SevenNet-l3i5 (machine-learned potential) predicts that trigonal Mn₂Sb₂Sr in P3̄m1, No. 164 ((0001)-plane biaxial strain: +2%) (remark: not the ground state; doubtful: it relaxed to a cell whose proportions differ from the given one's by over 8%; without LO-TO splitting) has a highest-frequency Γ mode without LO–TO splitting of 126 cm-1.
GW (G₀W₀@PBE) gives trigonal AlAs₂Y in P3m1, No. 156 a calculated band gap of 1.55 eV.
optPBE-vdW predicts that monoclinic BaBr₂H₆Sr₃ in Cm, No. 8 has an average volume per atom of 19.4 Å^3/atom.
TASK gives orthorhombic AsInS₃ in Cmc2₁, No. 36 a reciprocal of the direction-averaged inverse hole effective mass of 0.703 mₑ.